* tetragonal Sr3Ca4Zn in P4/mmm: PET-MAD-S 1.6 (machine-learned potential) elastic tensor component C44 13.90 GPa, polycrystalline Poisson's ratio ν (Hill average) 0.220, polycrystalline P-wave velocity 3.541 km/s, vt (polycrystal) 2.121 km/s, Debye temperature derived from elastic moduli 200.5 K
* InGeTe3 in P-31m, sheet, 4 layers: SG4 electron affinity 4.5 eV
* In2MnNiO6 in P21/c, (010) surface, 10.6 Å film: SevenNet-0 (machine-learned potential) surface formation energy 1.0 J m⁻²
* Ga6AlN7 in R3m, Si substituting for N (site 1 of 7), 4.76% Si: HSE12 theoretical HOMO-LUMO gap 0.000 eV